monoclinic Al3Ga2O8 (space group C2/m, no. 12) by r2SCAN+rVV10 => mean atomic volume 9.7 Å³/atom
tetragonal IrRuSrSi2 (space group I-4m2, no. 119), Pt on the Ru site (Pt_Ru), site fraction 1/5 by r2SCAN+SOC => DOS near E_F (about ±0.4 eV) 0.335 states/eV per atom
Au3In5Sn (space group Imm2), (010) surface, 13.9 Å film by r2SCAN+SOC => DOS near E_F (about ±0.2 eV) 0.387 states/eV per atom
tetragonal GaIn2P2As (space group I-4m2, no. 119), Mg on the Ga site (Mg_Ga), site fraction 1/5 by HSE06 => calculated widest band gap in the vicinity of the Fermi level 1.309 eV, calculated energy gap between occupied and unoccupied states 0.000 eV